Computed values

Q: What does r²SCAN give for rhombohedral Ta₂CrAl₃ in R-3m?
A: The nearest neighbours (Cr–Al) is 2.52 Å and the nearest neighbours (Ta–Al) is 2.96 Å.